Simulation summary

| compound | symmetry | case | theory | remark | result | experiment |
|---|---|---|---|---|---|---|
| Zr4V4W3Re | C2/m, No. 12 | -2% uniaxial strain along [100] | PET-OMat-S (machine-learned potential) | - | energy difference ΔE with respect to the unstrained lattice 2.687 meV per atom; tension-positive uniaxial stress -2.550 GPa | - |
| willemite-II silicon nitride | I-43d, No. 220 | - | r2SCAN meta-GGA | doubtful: it includes the strain energy of another functional's geometry | formation enthalpy -1.23 eV atom⁻¹ | Si3N4 (phase not stated): formation enthalpy = -787.8 kJ/mol (298.15 K) |
| SnGe3Se2S2 | Pm, No. 6 | +3% biaxial strain in the (001) plane, other dimensions held | PW91 | - | directionally averaged hole effective mass (harmonic mean) 0.627 m_0 | - |
| CdHgSnSe4 | I-4, No. 82 | - | PBE+D3(BJ) | doubtful: it includes the strain energy of another functional's geometry | formation enthalpy -0.36 eV atom⁻¹ | - |